First-principles data

Within r2SCAN meta-GGA, B diffusion along the Σ3 (112)[1-10] symmetric tilt grain boundary in bcc Mo (remark: this method missed its lab check) is found to have a ΔE_seg (reference: most stable solute site in bulk Mo, negative = segregation favored) of -1.32 eV.